DFT results

Formula & Space group & Theory & Mean atomic volume [Å^3/atom] \\
\hline
MoNb5N6 & P-62m & LDA & 10.2 \\
trigonal C6 Mo1 Si5 & P3m1 & r2SCAN+D3(BJ) & 10.7 \\